Simulation summary

crystal  space group  method  result
orthorhombic Sr-Ag-Al compound Sr2Ag2Al  Fdd2, no. 43  r2SCAN  mass per unit volume 5.06 g/cc; decomposition energy ΔEd (compound minus competing phases) 10 meV per atom; cohesive energy 2.87 eV per atom; total density of states (TDOS) at EF 0.77 per eV per atom
hexagonal Pr-Ag-Sn compound PrAgSn  P63mc, no. 186  r2SCAN  mass per unit volume 7.87 g/cc; decomposition energy ΔEd (compound minus competing phases) -59 meV per atom; total density of states (TDOS) at EF 0.13 per eV per atom